First-principles data

When the (010) Hf2TiCrC4 surface (space group C2/m) (4.7 Å film) is calculated with GGA-PBEsol, the specific surface energy is 3.39 J m⁻².

We ran EAM (force field) on NiAu8 (space group I4/mmm) and found that its cell volume per atom is 16.4 Å³/atom.